Computed values

formula; symmetry; functional; atomic volume [Å3/atom]
LaThCN; P4/nmm; DFT-r2SCAN; 19
La4Ge3; I-43d; r²SCAN+rVV10; 29
wurtzite-derived Zn2SbN3; -; r²SCAN+rVV10; 13
Nb16CsSi4Te16; C2/m; r²SCAN+rVV10; 27